Formula  Symmetry  Case  Method  Remark  Result
TaVZr₂Se₈  P-1  -  SCAN+rVV10  doubtful: it includes the strain energy of another functional's geometry  formation energy per atom -1.14 eV atom⁻¹
VCo₃  P6₃/mmc  -  r2SCAN+rVV10  -  D(E) averaged from about 0.4 eV below to about 0.4 eV above E_F 0.803 states/eV per atom
Sr4Te3S  Pm-3m  -  optB88-vdW  -  theoretical lowest direct band-gap energy E_dir 2.038 eV
Pt₇Al₃  C2/m  -  PBEsol  -  formation energy per atom -0.77 eV atom⁻¹
Ac₂O₃  P-3m1  -2% biaxial strain in the (0001) plane  OFR2  -  hole effective mass m_h* harmonically averaged over directions 1.166 m₀; total energy per atom referenced to zero strain 10.39 meV atom⁻¹; mean in-plane normal stress in the tension-positive convention -4.626 GPa
RuB  P-6m2  -1.6% uniaxial strain along [11-20]  OFR2  -  D(E) averaged from about 0.2 eV below to about 0.2 eV above E_F 0.266 states/eV per atom; mean Fermi speed 6.787 10⁵ m/s; total energy per atom referenced to zero strain 4.028 meV atom⁻¹; uniaxial stress (tension positive) -8.027 GPa
Fe2Si  P-62m  at 1.5 GPa  WC  -  net magnetization 1.23 μB/atom
ZnCdSbN3  Cm  -  HSE06  -  theoretical VBM–CBM gap 1.04 eV